First-principles data

According to HSE06 hybrid DFT, a neutral Te vacancy in CdZn2STe2 (C222) (24-atom cell, from the pure elements) (remark: doubtful: it includes the strain energy of another functional's geometry) has an E<sub>form</sub> of 2.03 eV.
According to vdW-DF3-opt1, the (001) surface of RbAuCdS2 (Pcca) (13.9 Å film) has an ionization energy of 3.76 eV.
At the MS1 level, the S<sub>W</sub> (q = 0) defect in WMoS<sub>2</sub>Te<sub>2</sub> (P-3m1, no. 164) (48-atom host supercell, chemical potentials taken from the elemental phases) (remark: doubtful: it includes the strain energy of another functional's geometry) shows an E<sub>form</sub> of 5.97 eV.
According to optB88-vdW, a thin (001)-oriented layer of Ti<sub>2</sub>NbGe<sub>6</sub> (approximately 14 Å in thickness, {0001}-oriented in the parent hexagonal frame, zirconium in place of the outermost titanium) has an electronic density of states near the Fermi level (within about 0.2 eV) of 0.531 states/eV per atom.
At the r2SCAN meta-GGA level, the Va<sub>Ni</sub> (q = 0) defect in Rh<sub>4</sub>Ni (I4/mmm, no. 139) (25-atom supercell, Rh-rich conditions) shows an E<sub>form</sub> of 1.61 eV.
According to HSEsol+SOC, the (11-20) PdAuIn surface (R-3m, no. 166) (slab thickness = 8.8 Å) has a calculated bandgap of 0.00 eV.
According to r²SCAN+rVV10+SOC, the Ge<sub>Al</sub> defect (9-fold site) in La<sub>3</sub>NiAl<sub>5</sub> (P31m, no. 157) (on 1 of 15 sublattice sites) (remark: doubtful: it includes the strain energy of another functional's geometry) has a substitution energy of -1.14 eV.
According to BEEF-vdW, the (11-20) surface of CoNi (P-6m2) (6.1 Å film) has a net magnetic moment μ of 1.23 μ_B/atom.